First-principles data

cubic Li₂WO₄ in Fd3̄m, No. 227 was studied in GGA-PBE, where its calculated minimum direct band gap equals 4.74 eV.